We ran r²SCAN on O-site N in pinchite (Hg5O4Cl2) (1 out of 16) and found that its substitution energy is 3.4 eV.
We ran r²SCAN on Hg-site Bi (next to 2 Se and 2 Te) in Cd2Hg2Se3Te in P1 (1 out of 8) and found that its substitution energy is 1.1 eV.